formula	space group	system	theory	surface formation energy with respect to the bulk and H₂ molecules [J/m²]
SnSi₂(010) slab	Imm2	H-capped slab of thickness 6.1 Å	DFT-PBEsol	0.315